Calculated properties

gaseous Ag(OMe) by PBE0-D3(BJ) => Ag-O internuclear separation (center-ligand) 2.019 angstrom, q(Ag) of the central atom, IAO 0.59 e, Bader partial charge on the Ag centre 0.56 e
surface decomposition of SiH₃F* to SiH₂F* + H* on the Si termination of TaSi₂(10-12) by rev-vdW-DF2 => Si–H distance in the transition state, breaking bond 2.07 angstrom, magnitude of the TS imaginary frequency with the slab atoms held fixed 520 cm^-1, transition-state net Bader charge of the adsorbate -0.71 e, ZPE correction to E_a,fwd -0.06 eV
ScAl (Pm-3m, cubic), site-exchange disorder, degree of long-range order η = 0.75, 1 for perfect order, 0 for a random alloy by PBEsol => RMS atomic displacement from lattice sites 0.25 angstrom, largest principal strain against the perfect crystal at equal volume (in any cell, uncertain by up to 2 points) 2.4 %
gaseous AsBr2 by ωB97M-V//PBE0-D3(BJ) => electronic ground-state spin multiplicity 2
H at an O vacancy site in amorphous In Zn oxide with In and Zn in the atomic ratio 1:1, mean over sites, E_F = E_CBM, vs. ½O₂ and ½H₂ by HSE06 (relaxed in HSE06) (remark: a learned potential made the glass; not checked against measurements; some of its traps are shallow in r2SCAN, and may ionise in a larger cell) => formation energy of the defect in the -1 charge state 4.60 eV
gaseous P(OMe), name: methoxophosphorus by ωB97M-V without VV10//ωB97X-D3(BJ) => dipole moment μ 1.77 D
Y₅Ir₂ (C2/c, monoclinic), relaxed using the r2SCAN functional, b the shortest axis and a the longest by LAK + Boltzmann transport with a constant mean free path (remark: the same calculation in r2SCAN missed its lab check) => apparent carrier concentration from the magnitude of the mean Hall coefficient at 295 K 2.00 ×10²² cm⁻³, Hall mobility at 295 K normalized to a 1 nm mean free path 0.928 cm²/Vs
β-Ga₂O₃, complex of a Ga monovacancy and N incorporated on the O sublattice, ground-state configuration in each charge state by DD-r²SCAN (remark: not checked against measurements) => relaxation volume at charge +4, Fermi level at the top of the valence band 3.9 Å^3, trace of the relaxation volume tensor for q = +4, E_F at the CBM 32.6 Å^3, strain derivative of the defect formation energy, dE_f/dε, for biaxial tension in the (001) plane, q = +4, E_F at the VBM 10 meV/%, linear coefficient of E_f(ε) for uniaxial stress in the [100] direction, ε > 0 in tension, charge state +4, ε_F at the VBM -26 meV/%
the reaction H2* → 2 H* on Al-terminated RuAl(100) precovered with 7.4 Al per nm², 1.07 nm² cell by rev-vdW-DF2 (remark: not checked against measurements; a stray imaginary mode, so a lower structure may lie near) => surface reaction energy ΔE, each adsorbate in its own cell 0.09 eV
the reaction AlH(CH3)Cl* → Al(CH3)Cl* + H* on Al/Ni-terminated NiAl(110) by rev-vdW-DF2 (remark: this method puts whole depositions too far uphill) => surface reaction energy ΔE, each adsorbate in its own cell -0.09 eV
a-InZnO (In:Zn = 1:3), Zn atom (bonded to 4 O; 3.38 Å from the defect) at an O vacancy (charge +2; the missing O was bonded to 2 In and 2 Zn; nearest metals Zn at 1.8 Å, Zn at 2.4 Å, In at 2.6 Å, Zn at 2.6 Å and In at 2.7 Å) by r²SCAN (remark: such values missed their lab check; a learned potential made the glass) => ⁶⁷Zn quadrupole coupling constant (C_Q) 20.0 MHz, electric field gradient asymmetry parameter 0.10
gas-phase dissociative electron attachment e⁻ + CoMe(CO) → Co(CO) + CH3⁻ by r²SCAN-D4//ωB97X-D3(BJ) (remark: not checked against measurements) => thermochemical threshold at 0 K 2.75 eV
β-Si₃N₄ (P6₃/m, hexagonal), Li at an interstitial site, defects of charge +1 at 1×10²⁰ cm⁻³, no scattering by free electrons or holes, mean over crystal directions by r²SCAN + T-matrix and Boltzmann transport (remark: this method missed its lab check on dopants that give free carriers; the defect's scattering is probably a little low; this method makes the pure crystal's conductivity far too high; rough, as an atom is too loosely held to be harmonic) => lattice thermal conductivity at 300 K with defect scattering from force-constant changes only (defect mass neglected) 180 W/(m·K)
Co₂(CO)₈ adsorbed on α-cristobalite SiO₂(101) with 4.9 × 10¹⁴ single silanols per cm², molecular adsorbate, areal density 0.61 nm⁻² by ωB97M-V//r²SCAN+rVV10 (remark: the same calculation in r2SCAN+rVV10 missed its lab check) => ΔE_ads (negative means binding) -0.71 eV
W₅Si₃ (I4/mcm, tetragonal), 0.2 at% W above stoichiometry by PBEsol + transition-state theory with r²SCAN vibrations (remark: the same calculation in r2SCAN missed its lab check on diffusion in compounds; leaves out a mechanism that could be faster; a lower path may exist) => Arrhenius activation energy of the basal-plane mass-transport diffusion coefficient of W (not the tracer coefficient) at 300 °C 5.33 eV, log10 of the mass-transport (not tracer) diffusion coefficient of W in cm²/s at 100 °C in the basal plane -71.6, log10 of the mass-transport (not tracer) diffusion coefficient of W in cm²/s at 300 °C in the basal plane -46.4, log10 of the mass-transport (not tracer) diffusion coefficient of W in cm²/s at 400 °C in the basal plane -39.5
CoSi (P2₁3, cubic), Cᵢ migration by PBEsol on rescaled r²SCAN geometries (remark: not checked against measurements) => 3D migration energy barrier E_m without zero-point correction 0.62 eV, E_m for 3D diffusion (incl. r2SCAN ZPE) 0.60 eV
NiSi₂, [11-2]-oriented open step edge on the (111) face, fluorite phase, monolayer step from vicinal (021), unreconstructed 3.8 Å terraces topped by an intact Si-Ni-Si triple layer, PBEsol-preferred edge termination at the middle of the chemical potential range, its most undercoordinated atom Si with 6 neighbors, 1 extra Si per repeat unit beyond bulk and terraces by PBEsol (remark: such dipoles came out smaller than the few measured ones) => step-edge dipole p_step per unit cell along the step (positive if the work function drops) -0.239 D
monolayer 2H-WSe₂:V (free-standing), V on the W site with an adjacent vacancy of Se by rev-vdW-DF2 (remark: a carrier spreads over the cell; not checked against measurements) => pair binding energy (neutral defects, energy cost of separating the pair) -0.02 eV
Si-terminated IrSi(011) with one Ir atom 0.8 Å below the surface replaced by Ge, b < a < c setting, Ge relaxes off-site by rev-vdW-DF2 (remark: metastable, as the impurity lies lower away from the site) => Ge z-coordinate relative to the top atoms of the clean slab (positive towards vacuum) 0.56 angstrom, Ge displacement from the ideal lattice site 1.58 angstrom, distance between Ge and the closest Ir atom 2.51 angstrom, distance between Ge and the closest Si atom 2.78 angstrom, Bader net atomic charge Q(Ge) 0.35 e, maximum atomic displacement d_max in the host 0.26 angstrom
clean Ru(0001) surface, reaction HfCp2Cl2 → Hf(C5H5)2Cl* + Cl* (HfCp2Cl2 = dichlorobis(cyclopentadienyl)hafnium) at a full inhibitor layer of acetic acid (bound by AcOH → C2H3O2* + ½ H2; 7.6 per nm²), less one molecule per cell,, supercell area of 1.57 nm² by rev-vdW-DF2//r²SCAN+rVV10 (remark: not checked against measurements; an unconfirmed saddle) => E_TS relative to the separated reactants 1.51 eV, reaction barrier from the adsorbed state 1.92 eV, increase in TS energy caused by the inhibitor, relative to the uninhibited surface, each at its best site 3.23 eV
oxygen vacancy in a stack of a-Al₂O₃ between two TiN(001) electrodes, d = 2.0 Å from the electrode's outermost plane, interface 2, 2 Al + 1 Ti coordination, 8.6×10¹³ cm^-2 by PBEsol (remark: one site in one model; only its sign was checked against measurements) => shift in electron barrier height (positive if the EWF increases) 0.01 eV
polar orthorhombic HfO₂ (space group Pca2_1) with 12.5% of the cations replaced by Al and 12.5% by Ta, stress-free, Hf₂₄Al₄Ta₄O₆₄ SQS supercell, one configuration by r²SCAN+rVV10 (remark: not checked against measurements; uncertain, as one strain is very soft) => K_VRH 133 GPa, modulus of rigidity (Hill average) 83 GPa
V_O in amorphous In-Ga-Zn-O (In:Ga:Zn = 10:1:1 at. ratio), 177-atom supercell, sample 1, E_F at the CBM, referenced to ½O₂ by r²SCAN (remark: a learned potential made the glass; not checked against measurements) => minimum formation energy among the sites for charge +2 1.40 eV
homogeneous gas reaction ZrF₄ + SiCl₂ → Zr(SiCl₂F)F₃ (bond insertion) by ωB97X-D3(BJ) => q(Zr) (Hirshfeld, product) 0.81 e, q(Si) (Hirshfeld, product) 0.28 e